Simulation summary

Crystal	Space group	System	Theory	Remark	¹⁷O NQCC [MHz]
monoclinic HfO2	P21/c	C on O's site next to Sc on Hf's site, charge +1, spin 1, on the O site with 3 Hf at a mean 2.08 Å, about C1 symmetry, nucleus: O with 4 Hf at 2.11 to 2.26 Å, 2.56 Å from the atom with the most spin	DD-PBE0 on HSE06 geometries	the ground state is unsure; the sign means little, as η is near 1	-1.03